Simulation summary

Calculations on MoAg [Pm-3m] with r²SCAN yield a volume of 16.4 Å³/atom.